Calculated properties

compound, symmetry, case, theory, electrical resistivity at 300 K [μΩ-cm]
WRu3, "I4/mmm, No. 139", -, DFT (PBEsol), 13.3
SrAuGe3, "I4mm, No. 107", -, r2SCAN meta-GGA, 23.3
Zr2AgAl, "P4/mmm, No. 123", -, DFT (PBEsol), 26.7
Ta5Mo3, P4/mmm, -, DFT (PBEsol), 9.1
MgCu3, "I4/mmm, No. 139", -, r2SCAN meta-GGA, 3.5
Pd2Au, "Immm, No. 71", -, DFT (PBEsol), 6.9
YRhAuCu, "Pmmm, No. 47", -, r2SCAN meta-GGA, 7.6
ZrIrIn5, "P4/mmm, No. 123", -, r2SCAN meta-GGA, 28.4
AlB, "R3m, No. 160", -, DFT (PBEsol), 7.3
RuPd, "P4/nmm, No. 129", -, DFT (PBEsol), 8.9
HfZr2N2, "Immm, No. 71", -, r2SCAN meta-GGA, 40.4
TiWInC, "P63mc, No. 186", -, DFT (PBEsol), 23.0
InNiSn, "P4/nmm, No. 129", -, DFT (PBEsol), 16.1
Ti2WAl3, "Cmmm, No. 65", -, DFT (PBEsol), 23.0
Zr3BN, "R-3, No. 148", -, DFT (PBEsol), 93.8
TaAgPtPd, "I-4m2, No. 119", in the unit cell of TaRhPtPd, DFT (PBEsol), 47.9